crystal; space group; system; theory; remark; eigenvalue of A(²⁹Si) closest to zero [MHz]; ²⁹Si principal hyperfine coupling constant (intermediate in magnitude) [MHz]; ²⁹Si principal hyperfine coupling constant of largest magnitude [MHz]
diamond cubic Si; Fd-3m; Au on Si's site next to Ga on Si's site, charge -1, spin 1/2, about Cs symmetry, nucleus: Si with 4 Si at 2.36 Å, 3.83 Å from the atom with the most spin, mean of 2 alike; DFT-HSE06; the isotropic part lacks core polarization; -21.4; -22.1; -34.3
4H-SiC; #186; complex of Sc incorporated on the Si sublattice and vanadium incorporated on the Si sublattice, 4H polytype, charge +1, spin 1/2, on the quasi-cubic site of Si and the quasi-cubic site of Si, about C1 symmetry, nucleus: Si with 4 C at 1.86 to 1.88 Å, 1.86 Å from the atom with the most spin, mean of 2 alike; DFT-HSE06; the isotropic part lacks core polarization; 27.4; 28.6; 29.8
sinoite (Si₂N₂O); -; complex of Al incorporated on the Si sublattice and P incorporated on the Si sublattice (AlSi–PSi), charge -1, spin 1/2, about C1 symmetry, nucleus: Si with 1 O at 1.62 Å and 3 N at 1.70 to 1.72 Å, 3.03 Å from the atom with the most spin; DFT-HSE06; "this charge is never the stable one; the isotropic part lacks core polarization"; 4.64; 8.78; 9.66